Q: What does DFT (PBEsol) give for HfAuCuIn intermetallic in #216?
A: The density of states within about 0.2 eV of the Fermi level is 0.330 states/eV per atom, the mean Fermi velocity is 7.169 10⁵ m/s, the shear modulus (Hill average) is 35.71 GPa, the Young's modulus (Hill average) is 98.90 GPa, the elastic constant C11 is 161.7 GPa and the elastic constant C12 is 133.5 GPa.

Task: estimate the DFT (PBEsol) result for ScCu₂Si₂ (scandium copper silicide) in #129.
Answer: density of states within about 0.4 eV of the Fermi level 0.306 states/eV per atom

Task: estimate the DFT (PBEsol) result for Mg₂PtPd₃ intermetallic in #65 (remark: without LO-TO splitting).
Answer: highest zone-center phonon 297 cm⁻¹

Q: What does MS0 give for the (110) surface plane of WNi₂Cu intermetallic in #123 (7.5 Å film)?
A: The work function is 4.67 eV.